Simulation summary

## CrPd₁₄Ag intermetallic (P4/mmm), neutral Pd vacancy defect (site 1 of 5), 32-atom cell
SCAN+rVV10 results
remark: doubtful
net μ_spin per cell: 0.608 μ_B

## yttrium zinc nickel germanide YZnNiGe₂ (I4̄m2), (100)-oriented surface, 4.0 Å film
r2SCAN results
avg. NN distance rNN: 2.509 angstrom
film thickness (nucleus to nucleus): 3.394 angstrom
smallest interatomic separation: 2.353 angstrom

## Mo2CrPtN (P4/mmm), neutral Cr-on-Mo antisite, 30-atom cell, from the pure elements
PBEsol results
formation energy E_f: 0.10 eV

## RhNiCuZn (F-43m), (110) surface, 10.2 Å film
HSE06 results
theoretical VBM–CBM gap: 0.00 eV

## TaCoTe5 (Cmcm)
rVV10 results
lowest zone-centre optic mode frequency (negative when imaginary): 30.82 cm-1

## MnS2 (P63mc), sheet, 2 layers
rev-vdW-DF2 results
WF: 5.93 eV

## ordered Ba₀.₁₂₅Sr₀.₈₇₅TiO₃ (Pm3̄m), La dopant on a Sr site (site 3 of 3), 1 in 7
PBEsol+U results
theoretical largest Eg near the Fermi energy: 2.519 eV
theoretical HOMO-LUMO gap: 0.000 eV

## Rb2NaTlF6 (Fm-3m), Pb substituting for Tl, 1 in 4
TM results
net μ_spin per cell: 1 μ_B
largest local spin magnetic moment μ_spin: 0.338 μ_B

## TaNb6C3N4 (Cm), neutral Ta-on-Nb antisite (site 6 of 6), 42-atom cell
vdW-DF results
electronic density of states near the Fermi level (within about 0.4 eV): 0.480 states/eV per atom

## SrLa₂Ag₂Al₇ intermetallic (C2/m)
r2SCAN+D3(BJ) results
electronic density of states near the Fermi level (within about 0.4 eV): 0.408 states/eV per atom

## Cs₂InBr₄Cl (I4mm)
PBE0 results
ΔH_mix relative to Cs₂InCl₅ (I4mm) and Cs₂InBr₅ (I4mm): 0.495 meV atom⁻¹

## TaCuZn₂ intermetallic (P4mm), Hg dopant on a Zn site (next to 4 Ta and 8 Zn), 1 in 16
r2SCAN+SOC results
electronic density of states near the Fermi level (within about 0.4 eV): 0.387 states/eV per atom

## ordered Ba₀.₅Sr₁.₅Zn (C2/m), (110)-oriented surface, 4.3 Å film
HSEsol results
electronic density of states near the Fermi level (within about 0.2 eV): 0.988 states/eV per atom

## titanium manganese telluride Ti₂MnTe₆, sheet
r2SCAN+rVV10 results
WF: 5.01 eV

## Sr₂Cu₃Al₆ intermetallic, (10-10) film, about 13 Å thick (on the ordered crystal's own axes)
PBEsol results
WF: 3.06 eV

## β-CuCNS (P6₃mc), Ca dopant on a Cu site, 1 in 8
PET-OMat-S (machine-learned potential) results
substitution energy E_sub: -2.46 eV

## calcium aluminum selenide CaAl₂Se₄ (I422)
r2SCAN results
average electron effective mass: 0.41 m₀

## V4SiSe8 (F-43m), (001) surface, 14.9 Å film
PBEsol results
WF: 4.67 eV

## cobalt gallium germanide Co₅Ga₄Ge (P4/mmm)
r2SCAN results
electronic density of states near the Fermi level (within about 0.2 eV): 0.414 states/eV per atom
spin polarisation in the vicinity of the Fermi level: 31.17 %
largest local spin magnetic moment μ_spin: 0.774 μ_B

## Pb₃Sn₃Se₂Te₄ (Cm)
HSE06 results
remark: doubtful: the k-points may have missed a band edge, or a crossing of bands
theoretical largest Eg near the Fermi energy: 0.480 eV
theoretical HOMO-LUMO gap: 0.480 eV

## Cs₃SO₄F (P4̄3m)
mBEEF results
theoretical largest Eg near the Fermi energy: 5.455 eV
theoretical HOMO-LUMO gap: 5.455 eV

## zirconium tin nitride Zr₅Sn₃N (P6₃/mcm), neutral Zr vacancy defect (8-fold site), 36-atom cell
r2SCAN results
electronic density of states near the Fermi level (within about 0.4 eV): 0.545 states/eV per atom

## ordered Cd₀.₄Hg₀.₆Se₀.₆Te₀.₄ (Cm), P dopant on a Se site (site 3 of 3), 1 in 9
HSE06 results
substitution energy E_sub: 1.62 eV

## α-SrGeP₂O₈, neutral interstitial P, 48-atom cell, from the pure elements
r2SCAN+D3(BJ) results
formation energy E_f: 4.24 eV